We ran DFT-LDA on CdI2-type VI2 (P-3m1) (-3% uniaxial strain along [1-100]) and found that its net magnetization is 1.00 Bohr magnetons per atom.
We ran DFT-LDA on La3FeSb (P4mm) and found that its enthalpy of formation is -0.57 eV per atom.
We ran PET-MAD-S 1.6 (machine-learned potential) on HfZrCdAg (P4mm) (remark: doubtful: it relaxed to a cell whose proportions differ from the given one's by over 8%) and found that its lowest ω_opt(Γ) (< 0 if imaginary) is 82.54 cm-1.
We ran PBEsol0 on InAl2P3 (Pmn2_1) (on the lattice of InAl2As3) and found that its calculated minimum direct band gap is 2.573 eV.
When Zr2RuIn (P4/mmm) is calculated with vdW-DF2, the electronic density of states near the Fermi level (within about 0.2 eV) is 0.973 states/eV per atom and the mean Fermi velocity ⟨vF⟩ is 2.350 10⁵ m/s.
We ran GGA-PBEsol on AgZnAlSe3 (Cm) and found that its CBM effective mass is 0.10 m_0.
When BeMgSnSiP4 (I-4) is calculated with r2SCAN meta-GGA, the directionally averaged hole effective mass (harmonic mean) is 0.328 m_0.
We ran HSE06 hybrid DFT on LaCuZnAl2 (I-4m2) and found that its bulk modulus is 77 GPa.
We ran r2SCANh on InGaAl2P2Sb2 (P2) and found that its calculated bandgap energy is 1.11 eV.
We ran r2SCAN meta-GGA on ZrAu4Zn3 (P4/mmm) and found that its V/N is 16.8 A^3/atom.
When WNi4 (I4/m) is calculated with HSE06 hybrid DFT (remark: without LO-TO splitting), the highest Γ-point phonon frequency is 272 cm-1.
We ran GGA-PBEsol on CaAg2In (P4/mmm) and found that its bulk modulus is 60 GPa.
When LaPdZn2 (R3m) is calculated with GGA-PBEsol, the lowest ω_opt(Γ) (< 0 if imaginary) is 56.25 cm-1.
When LuB6 (Pm-3m) is calculated with PET-OMat-S (machine-learned potential), the lowest ω_opt(Γ) (< 0 if imaginary) is 10.45 cm-1.
We ran HSE12 on Ge7S2Se2Te3 (R-3m) and found that its calculated bandgap energy is 0.58 eV.
When FeNiAs (P-62m) is calculated with r2SCAN+rVV10 (remark: not the ground state), the calculated bandgap energy is 0.00 eV.